formula	space group	case	theory	remark	result
amino-functionalized (001) facet of monoclinic-phase HfO₂, carrying 3.8 NH₂ bridges and 3.8 OH bridges per nm²	-	F atom (in F5Mo; bonded to Mo; F-Mo 1.87 Å) of reacted MoF6 (split into F5Mo (on O) and F (on Hf)), coverage 0.95 per nm²	r2SCAN on r2SCAN+rVV10 geometries	the surface is metastable, as it has a lower form; other products may be lower; less sure, as electrons probably drifted into a level that the hole pulls down	final-state partial charge on F from Bader analysis, including the charge of the core hole 0.05 e; ΔN_Bader of the adsorbate (core-hole state minus ground state, overestimates charge transfer) 0.39
β-gallium oxide	-	C incorporated on the O sublattice complexed with Zn incorporated on the Ga sublattice, charge 0, spin 1/2, on the Ga site with 4 O at a mean 1.84 Å and the O site with 3 Ga at a mean 1.87 Å, about C1 symmetry, nucleus: Zn with 3 O at 1.88 to 1.95 Å and 1 C at 2.15 Å, part of the defect, 2.15 Å from the atom with the most spin	r2SCAN on HSE06 geometries	-	⁶⁷Zn quadrupolar coupling constant CQ 31.4 MHz; spin-up minus spin-down electron count in the atom's Voronoi cell 0.106 electrons
4H-SiC	P63mc	P on C's site next to Ti on Si's site, 4H polytype, charge 0, Cs but nearly C3v symmetry, atom: the defect's P, with 3 Si and 1 Ti as neighbours	DFT (r2SCAN)	-	highest single-atom vibrational wavenumber with all other atoms frozen 460 cm^-1; Einstein-oscillator wavenumber ν̃_E for one atom vibrating along its second-stiffest axis in an otherwise rigid lattice 455 cm^-1; Einstein wavenumber along the softest principal axis (all other atoms fixed) 435 cm^-1
substrate-free ZrO₂ film 8 cation layers thick, cut parallel to the (100) plane of the tetragonal P42/nmc crystal	-	indexed on a 3.6 × 3.6 × 5.2 Å cell, with 1 NH3 taken up on each face per 37 Å² cell	r2SCAN+rVV10	not checked against measurements; it may have no barrier to the lower form; only metastable	effective coordination number in cation layer 1 from the surface, averaged over both faces 5.9; effective coordination number in cation layer 2 from the surface, averaged over both faces 6.85; effective coordination number in cation layer 3 from the surface, averaged over both faces 6.35; effective coordination number in cation layer 4 from the surface, averaged over both faces 6.6
amorphous Si2N2O	-	reaction Si-N + HCl → Si-Cl + H-N of one molecule with one Si-N bond, at one 1.7 Å bond picked as typical, with the attacked Si bonded to 4 N, and the leaving N to 3 Si at angles of 111° and 116° to the bond, in the product	r2SCAN+rVV10	a learned potential made the glass; the molecule splits at another bond first; the attacked bond doesn't fully break	QTAIM charge of the attacked Si center 3.10 e; Bader charge of the leaving nitrogen -2.00 e; net Bader charge on the reacting molecule's Cl -0.73 e; net Bader charge on the transferring H 0.42 e
wurtzite AlN	P63mc	Zn on Al's site next to Zn on Al's site, charge 0, spin 1, about Cs symmetry, nucleus: Al with 4 N at 1.87 to 1.90 Å, 2.91 Å from the atom with the most spin	hybrid DFT (HSE06)	sensitive to the k-mesh	²⁷Al quadrupolar coupling constant 4.33 MHz; EFG asymmetry parameter η 0.37; spin-up minus spin-down electron count in the atom's Voronoi cell -0.003 electrons; integrated s spin density inside the atomic PAW sphere -0.002 electrons; atomic p spin population ρp (PAW sphere) -0.005 electrons; atomic d spin population ρd (PAW sphere) 0.003 electrons
vacancy on the Si site near the SiO₂-on-4H-SiC(11̄00) interface	-	1.0 Å into the 4H-SiC from interface 1, at a site bonded to 3 C + 1 O	hybrid DFT (HSE06)	one site in one model; the defect moves or rebonds away from this site; includes a wider rearrangement of the stack; this method missed its lab check; includes rebonding	vertical +1-to-0 level measured from the valence band maximum of 4H-SiC 2.83 eV; Franck-Condon relaxation energy in charge state 0 after the vertical transition from +1 1.24 eV; vertical 0-to-+1 level measured from the valence band maximum of 4H-SiC 0.58 eV; Franck-Condon relaxation energy in charge state +1 after the vertical transition from 0 1.01 eV; offset ΔQ of the potential energy minima in the configuration coordinate diagram, +1/0 8.3 amu^½ Å
Mo(PF₃)/β-Mo₂N(001) (mixed Mo/N termination)	-	-	RPBE//rev-vdW-DF2	the same calculation in rev-vdW-DF2 missed its lab check	formation energy referenced to solid Mo and gas-phase HF, PH₃ and H₂ 0.07 eV